Calculated properties

* Pt9Pd2Au in P4/mmm, Zn substituting for Pt (site 3 of 4), 1 in 36: r2SCAN meta-GGA unit-cell edge length a 3.950 Å, c lattice constant 11.80 Å, average distance from the dopant site to its 12 nearest neighbors 2.749 Å, volume change per atom -0.235 %
* RbK2H2F in I4/mmm: HSE06 hybrid DFT unit-cell edge length a 4.015 Å, c lattice constant 16.99 Å, calculated density 2.239 g cm⁻³, average nearest-neighbor distance 2.811 Å, shortest interatomic distance 2.800 Å
* PdNb2S6 in C2/m: r²SCAN+D3(BJ) unit-cell edge length a 11.81 Å, b-axis lattice constant 3.274 Å, c lattice constant 9.940 Å
* SrAgSi in #194, Ge_Si, substitution level 1/8: r2SCAN meta-GGA unit-cell edge length a 4.346 Å, c lattice constant 9.305 Å, average distance from the dopant site to its 3 nearest neighbors 2.566 Å, volume change per atom 0.407 %
* SnTe2 in #166: rev-vdW-DF2 unit-cell edge length a 4.289 Å, c lattice constant 35.71 Å, calculated density 6.547 g cm⁻³, average nearest-neighbor distance 3.038 Å, average interlayer spacing 11.90 Å
* double perovskite MgLa2GeO6, Pt_Ge, substitution level 1/4: HSE06 hybrid DFT unit-cell edge length a 5.545 Å, c lattice constant 13.33 Å, average distance from the dopant site to its 6 nearest neighbors 1.988 Å, volume change per atom 1.369 %
* Ge2Si5C in P3m1: r2SCAN meta-GGA unit-cell edge length a 3.715 Å, c lattice constant 12.29 Å
* Ta3Nb4C3N4 in #156: r2SCAN meta-GGA unit-cell edge length a 2.992 Å, c lattice constant 20.06 Å
* In4Al3PAs6 in #160, Sn_In (site 1 of 4), substitution level 1/12: r2SCAN meta-GGA unit-cell edge length a 4.177 Å, c lattice constant 71.70 Å, average distance from the dopant site to its 4 nearest neighbors 2.648 Å, volume change per atom 0.834 %
* Cu3V2O8 in P21/c, Se substituting for O (site 2 of 4), 1 in 16: r2SCAN meta-GGA (remark: not the ground state) unit-cell edge length a 6.272 Å, b-axis lattice constant 8.011 Å, c lattice constant 6.947 Å, average distance from the dopant site to its 3 nearest neighbors 2.348 Å, volume change per atom 10.93 %
* PH4Br in #129: HSE06+D3 unit-cell edge length a 6.004 Å, c lattice constant 4.355 Å, calculated density 2.431 g cm⁻³, average nearest-neighbor distance 1.605 Å, average interlayer spacing 4.355 Å; vs experimental value: a = 6.042, c = 4.378 Å (tetragonal), density = 2.292 g/cm³ (288 K, buoyancy)
* Ta2NbVO10 in #38, Ti_Ta (site 1 of 2), substitution level 1/4: r2SCAN meta-GGA unit-cell edge length a 7.034 Å, b-axis lattice constant 7.033 Å, c lattice constant 9.271 Å, average distance from the dopant site to its 5 nearest neighbors 1.902 Å, volume change per atom 0.689 %